gaseous TiF4(AsH3), name: (arsine)tetrafluorotitanium | CCSD(T)//ωB97X-D3(BJ) (remark: not checked against measurements; a large triples correction) | anion vertical detachment energy 2.78 eV
gaseous AsH2(NiPr2), name: (diisopropylamino)arsine | ωB97M-V//ωB97X-D3(BJ) (remark: not checked against measurements; spin-contaminated; the ion is at best metastable) | anion vertical detachment energy 1.09 eV